crystal, space group, theory, remark, ΔH_mix relative to MnFeAl4 (P4/mmm) and MnCoAl4 (P4/mmm) [meV per atom]
tetragonal Mn2FeCoAl8, I4/mmm, HSE, doubtful, 7.952